Computed values

DFT-r2SCAN predicts that a self-trapped hole in bixbyite In2O3 (Ia-3) has a trapping energy E_trap of 0.34 eV, a trap level above the valence band edge of 1.11 eV, a structural distortion energy ΔE_dist of 0.77 eV and an activation energy for hopping of 0.09 eV.